Calculated properties

Calculations on a Cl atom (bonded to Mo, and to Al of the surface) of intact adsorbed MoO2Cl2 on clean AlN(10-10) slab (coverage 1.08 per nm²) with r2SCAN on r2SCAN+rVV10 geometries (remark: partly dissociated, with a bond stretched by over 18%; at best metastable, as a reacted form is lower) yield a Q_Bader of Cl (ground state) of -0.77 e, a Q_Bader of Cl (final state, incl. core-hole charge) of -0.02 e and a ΔN_Bader of the adsorbate (core-hole state minus ground state, overestimates charge transfer) of 0.17.

Calculations on an interstitial O2 molecule in amorphous InGaZnO4 of low density (5.53 g/cm³) with HSE06 (remark: a learned potential made the glass; not checked against measurements, and a related check on crystals missed) yield a standard deviation over sites beside voids of the effective correlation energy U of 0.41 eV.

Calculations on the splitting of a free TaCl4(NH2) molecule into neutral TaCl3(NH2) and Cl fragments with r2SCAN-D4//ωB97X-D3(BJ) (remark: not checked against measurements) yield a BDE(0 K) of 4.06 eV.

With rev-vdW-DF2, we obtain for the deposition reaction IrCl(CO)3 + 2 Al(CH3)3 → IrAl + Al(CH3)2Cl + 3 CO + 4 CH3 (solid IrAl, all other species gaseous) (remark: this method missed its lab check, putting depositions too far uphill) a reaction energy (electronic) of 6.04 eV, a reaction free energy at 200 °C with each gas at 1 bar of 2.40 eV, a reaction free energy at 300 °C with each gas at 1 bar of 1.74 eV and a reaction free energy at 400 °C with each gas at 1 bar of 1.09 eV.

Calculations on the reaction SiMe(NMe2)3 → C7H20N3Si* + H* (by C-H scission; SiMe(NMe2)3 = tris(dimethylamino)(methyl)silane) on W (110), bare (1.13 nm² cell, gas at 10 Pa) with transition-state theory on r2SCAN+rVV10 (remark: this method missed its lab check on sticking probabilities; a lower path may exist; assumes that the H is carried off; with estimated vibrations) yield a log10(r_net / s⁻¹) per site at 150 °C, competing reactions neglected of 4.3, a log10(r_net / s⁻¹) per site at 250 °C, competing reactions neglected of 4.2, a log10(r_net / s⁻¹) per site at 350 °C, competing reactions neglected of 4.2 and a log10(r_net / s⁻¹) per site at 450 °C, competing reactions neglected of 4.2.

Calculations on amorphous MoSi2 (melt-quenched) with PBEsol (remark: a learned potential made the glass) yield a mass-to-volume ratio m/V of 5.84 g cm⁻³ and a volume change from the I4/mmm crystal with as many atoms (uncertain by 0.5 points or more) of 8.7 %.

With ωB97M-V/SMD//B3LYP-D4, we obtain for the aqueous cleavage of the Si-N bond of Si(NHSiH3)2F-NHSiH3 (a cluster model of silicon nitride) by HO2⁻ (keeping its O-O bond) (3 further explicit waters, etchant at 1 mol/L, associative path) (remark: this method missed its lab check; ωB97M-V's Si-N barriers are far below those from measured etch rates) an activation free energy at 25 °C (largest rise from the reactants or any earlier minimum) of 39.9 kJ mol⁻¹ and a decadic logarithm of the Eyring–Polanyi rate per bond in s⁻¹ at 25 °C with etchant at 1 mol dm⁻³ of 5.8.

With HSE06 on r2SCAN geometries (VASP), we obtain for Tl on In's site at the intrinsic stacking fault on (111) in InSb (F-43m) (charge 0, relative to its site in the bulk) (remark: not checked against measurements) a site energy ΔE in a hexagonal (h) stacking environment, 0.5 Å from the centre of the planar defect towards the cation-terminated face of 0.000 eV and a relative defect energy ΔE at a hexagonal (h) site 3.3 Å from the fault mid-plane towards the anion-polar face of -0.004 eV.

With harmonic transition-state theory on r2SCAN+rVV10//rev-vdW-DF2, we obtain for the dissociation step *Rh(CH2CHCH2)(CO) → *Rh(CH2CHCH2) + *CO on the (211) facet of Rh (remark: the same calculation in rev-vdW-DF2 missed its lab check on barriers; the saddle is mainly another motion than the bond's breaking; the slab's lower magnetic state isn't used) a log10(k1/s⁻¹), forward step, T = 200 °C of 8.5, a log10(k1/s⁻¹), forward step, T = 300 °C of 9.2, a log10(k1/s⁻¹), forward step, T = 400 °C of 9.7 and a log₁₀(k_−1/s⁻¹), reverse step, per site with θ = 1 for each reacting adsorbate, T = 300 °C of 8.7.

With r2SCAN, we obtain for a substitutional O impurity at the C site in 4H-silicon carbide (4H polytype, charge +2, on the C site with 4 Si at 1.88 to 1.90 Å) (remark: such values missed their lab check; the frozen core may make Si's shifts 10 to 20% too large) an initial-state Si 2p core-level binding-energy shift relative to the perfect crystal, averaged over 4 atoms 2.0 Å from the defect center of 1.79 eV.

With ωB97X-D3(BJ), we obtain for the product complex of the gas-phase ligand exchange Ni(acac)2 + AlCl3 → Ni(acac)Cl + Al(acac)Cl2 (triplet; acac: acetylacetonate) (remark: a ground state's spin is unsure) a molar entropy at 298 K and 1 bar referenced to the isolated reactants of -198.2 J/(mol K).

Calculations on gaseous In(Me)3 (from the crystal with space group P42/n, 8 formula units per primitive cell) with rev-vdW-DF2 yield a permanent electric dipole moment (μ) of 0.01 D and a mean In-C bond length of 2.184 angstrom.

Calculations on atomic F adsorbed on Si(111), with one CH3 on each top Si atom (coverage 0.87 per nm²) with rev-vdW-DF2//r2SCAN+rVV10 (remark: not checked against measurements; a bond of the surface opens) yield an E_ads (negative for stable adsorption) of -3.10 eV and a ΔE_ads relative to ½ F2(g) of -1.92 eV.

Calculations on interstitial O at the asymmetric 22° grain boundary (10 -9 -1 7)/(5 -11 6 7) in hcp Ru (site ranked 1 of 136 from the most stable by a learned potential, 0.84 solute atoms per nm²) with r2SCAN (remark: not checked against measurements) yield a ΔE_seg (reference: solute at its most stable site in bulk Ru, negative = favourable) of -2.43 eV.

With CCSD(T)//ωB97X-D3(BJ), we obtain for the reaction AsF3(g) + e⁻ → AsF2⁺(g) + F(g) + 2e⁻ (remark: not checked against measurements) a 0 K thermochemical limit for the reaction of 14.06 eV.

With r2SCAN, we obtain for an O atom (bonded to 3 Zn; 2.62 Å from the defect) at an O vacancy holding one H (charge +1; as H on metal; the missing O was bonded to 2 In and 2 Zn; nearest metals Zn at 2.0 Å, In at 2.2 Å, Zn at 2.2 Å, In at 2.3 Å and Ga at 3.7 Å) in amorphous In-Ga-Zn oxide (In:Ga:Zn = 5:1:6) (remark: such values missed their lab check; a learned potential made the glass) a C_Q (e²qQ/h) of ¹⁷O of -3.18 MHz and an EFG asymmetry parameter η of 0.72.

Calculations on CF2/m-HfO2(001) (clean surface) (coverage 0.95 per nm², reacted: split into CF (on Hf and O) and F (on Hf), 1 C-F bond opened) with HSE06-D3//r2SCAN+rVV10 (remark: not checked against measurements; the surface is metastable, as it has a lower form) yield an energy of reactive adsorption from the gas phase, negative for exothermic adsorption of -4.43 eV.

With B3LYP-D4/C-PCM, we obtain for the intermediate in the aqueous oxidation of the Si-C bond of Si(OSiH3)3-CH3 (a cluster model of a low-k organosilicate) by H2O2 with F⁻ (3 further explicit waters, etchant at 1 mol/L, its parts already together, multistep oxidation; at this point: adduct) a Si-C bond distance (bond to the leaving group) of 1.868 angstrom.

With r2SCAN, we obtain for Ti substituting for Al at the (101)[010] symmetric tilt grain boundary in θ-CuAl2 (one solute atom per 0.92 nm²) (remark: not checked against measurements; a lower structure of the clean boundary exists) a minimum segregation energy over all sites, relative to a substitutional site in bulk CuAl2 (negative if bound) of -0.12 eV.

With ωB97X-D3(BJ), we obtain for the reactant complex of the gas-phase ligand exchange Ta(CH3)3Cl2 + AlH3 → TaH(CH3)2Cl2 + AlH2(CH3) (singlet) a r_Al–C (bond formed during the reaction) of 3.44 angstrom and a Mayer bond order of the Al–C bond formed in the reaction of 0.00.

With LAK, we obtain for rock-salt YAs (Fm-3m) (r2SCAN structure) a Sharvin conductance per unit area through the (001) plane of 0.0540 ×10¹⁵ S/m², a Sharvin conductance per unit area through the (110) plane of 0.0552 ×10¹⁵ S/m² and a Sharvin conductance per unit area through the (111) plane of 0.0560 ×10¹⁵ S/m².

Calculations on the gas-phase formation of NbBr4Cl and HBr from NbBr5 and HCl by protonolysis with ωB97X-D3(BJ) yield a ΔS_rxn at 298 K and 1 bar of 7.7 J/(mol K) and a zero-point energy correction to the reaction enthalpy of -0.6 kJ mol⁻¹.

With HSE06 on r2SCAN geometries, we obtain for an O atom (neighbours Ga at 1.83 Å (which has 3 O), Ga at 1.85 Å (4 O), Zn at 1.92 Å (4 O); 2.79 Å from the defect) at an O vacancy (charge +1; the missing O was bonded to 1 Ga and 3 Zn; nearest metals Ga at 1.6 Å, Zn at 2.0 Å, Zn at 2.2 Å, Zn at 2.3 Å and Zn at 3.2 Å) in amorphous ternary oxide containing gallium and zinc in a mole ratio of 1 to 2 (remark: not checked against measurements; a learned potential made the glass; this form is never the stable one in HSE06) an oxygen-17 isotropic hyperfine coupling (HFC) of -64.4 MHz, a ¹⁷O HFC tensor principal value of least magnitude of -56.1 MHz, an oxygen-17 principal hyperfine parameter A of intermediate magnitude of -56.7 MHz and a principal ¹⁷O hyperfine coupling constant of largest magnitude of -80.4 MHz.

With r2SCAN, we obtain for H_i in a-In-Ga-Zn-O (In:Ga:Zn = 2:3:1) (charge +1, as a hydroxyl whose O is bonded to Ga at 1.93 Å, Ga at 2.17 Å, with the next O 2.51 Å from H) (remark: a learned potential made the glass; this method's wavenumbers just missed their lab check) an O-H stretching vibration wavenumber without anharmonic correction of 3680 cm-1, an oxygen–hydrogen bond length of 0.971 angstrom and a H Bader charge of 0.61 e.

With r2SCAN+rVV10, we obtain for HBr on fluorinated TiO2(101) (anatase) carrying 5.2 terminal F and 5.2 bridging F per square nanometre (coverage 0.86 per nm², intact) a Bader net charge on the adsorbed molecule or its fragments of 0.03 e and an adsorption-induced vacuum level shift of 0.05 eV.

With RPBE//rev-vdW-DF2, we obtain for the reaction MoCp(CO)2(NO)* → MoCp(CO)(NO)* + CO* on Mo(110) precovered with 11.4 O per nm² (1.75 nm² cell) (remark: the layer has a lower arrangement that the search missed; the barrier may be too high, as the path starts above the reactants' lowest state; the layer rearranges into a higher form than its reference, and a lower one may exist; the clean surface's cell may differ in width) an ETS(covered) − ETS(clean), both relative to the gas phase of 4.11 eV.

Calculations on the reaction O-H* + MoO2Br2 → O-MoO2Br* + HBr on methylated amorphous SiO2 (a model of SiOCH), with 2.8 Si-CH3 and 1.4 OH per nm² (1.45 nm² cell, gas at 10 Pa) with transition-state theory on optB88-vdW//r2SCAN+rVV10 (remark: r2SCAN+rVV10 missed its lab check on sticking probabilities; one patch of a glass that a learned potential made; the slab may have a lower form) yield an Arrhenius activation energy referenced to the adsorbed state at 250 °C of 0.79 eV, a log10 of the surface reaction rate constant relative to the adsorbed state, k in s⁻¹, T = 250 °C of 4.6, a log10(k_rev/s⁻¹) at 250 °C of 6.7 and a log10 of the reactive sticking probability at 250 °C of -5.6.

Calculations on B2* dissociation into 2 B* on the Si-terminated (112) surface of tetragonal WSi2 with harmonic transition-state theory on r2SCAN+rVV10//rev-vdW-DF2 (remark: the same calculation in rev-vdW-DF2 missed its lab check on barriers; an adsorbed atom has sunk below the surface; the surface itself rearranges; the barrier may be too low, as DFT didn't follow the whole path) yield a log₁₀(k_−1/s⁻¹), reverse step, per site with θ = 1 for each reacting adsorbate, T = 300 °C of 1.7.

With PBEsol on r2SCAN+rVV10 geometries, we obtain for rocksalt MgO with 4 Mg replaced by Be in a supercell of 16 formula units (one quasi-random cell, (111) film at -2% biaxial strain, space group P1, pseudocubic axes a ≤ b ≤ c) (remark: not checked against measurements; for one orientation of the dopants) a mean Born effective charge Z*aa of Be of 1.90 e, an average Z*bb(Be) of 1.90 e, an avg. Be Born effective charge (BEC, cc component) of 1.83 e, a mean Born effective charge Z*aa of Mg of 1.96 e, an average Z*bb(Mg) of 1.96 e and an avg. Mg Born effective charge (BEC, cc component) of 1.98 e.

Calculations on the reaction SiH2I2* → SiHI2* + H* on Si-terminated CoSi2(111) precovered with 4.0 (Cp) per nm² (1.49 nm² cell) with rev-vdW-DF2 (remark: this method missed its lab check on clean surfaces' barriers; the clean surface's cell may differ in width; the clean surface's value is doubtful) yield an ETS(covered) − ETS(clean), both relative to the gas phase of 0.57 eV.

With r2SCAN-D4/SMD//B3LYP-D4 with no outer waters, we obtain for the aqueous equilibrium [Ca(H2O)9]²⁺ + C2H4O7P2⁴⁻ ⇌ [Ca(C2H4O7P2)(H2O)4]²⁻ + 5 H2O (ligand, in any protonation state: 1-hydroxyethane-1,1-diphosphonate) (remark: the same calculation in ωB97M-V/SMD missed its lab check; the method's mean absolute error on like measurements is 8.8 log units) a decadic logarithm of the complexation constant at 25 °C of 25.5.

Calculations on CH3CHC(a) → CH2CHC(a) + H(a) on the Ni(111) facet with rev-vdW-DF2 (remark: not checked against measurements) yield a ΔEr (each adsorbed species calculated separately) of 0.15 eV.